Simulation summary

formula, case, theory, remark, result
bare Nb(110), "ordered monolayer of the amine C12H27N (R-NH2 → RNH2*, R = dodecyl), 3.72 molecules per nm², 2 per cell", optB88-vdW on rev-vdW-DF2 geometries, not checked against measurements, energy change per molecule on reaction of the gas with the uncoated surface (negative if energy is released) -2.31 eV
"hydroxylated rutile SnO2(110), with 4.7 terminal OH and 4.7 bridging OH per nm²", "ordered monolayer of the aminosilane C14H16F17NSi (O-H* + R-SiMe2(NMe2) → O-SiMe2R* + HNMe2, R = 1H,1H,2H,2H-perfluorodecyl), 3.11 × 10¹⁴ molecules/cm², 2 per cell", optB88-vdW on rev-vdW-DF2 geometries, not checked against measurements; sensitive to the slab's thickness, energy change per molecule on reaction of the gas with the uncoated surface (negative if energy is released) -1.41 eV
clean TiC(100) surface, "ordered monolayer of the thiol C12H26S (R-SH → RS* + ½ H2, R = dodecyl), 4.29 × 10¹⁴ molecules/cm², 2 per cell", BEEF-vdW on rev-vdW-DF2 geometries, not checked against measurements, energy change per molecule on reaction of the gas with the uncoated surface (negative if energy is released) -0.92 eV; work function Φ of the uncoated substrate 4.65 eV
bare Pt(111), "ordered monolayer of the carboxylic acid C5H10O2 (R-COOH → RCOO* + ½ H2, R = butyl), 5 molecules per nm², 1 per cell", optB88-vdW on rev-vdW-DF2 geometries, not checked against measurements, energy change per molecule on reaction of the gas with the uncoated surface (negative if energy is released) -0.71 eV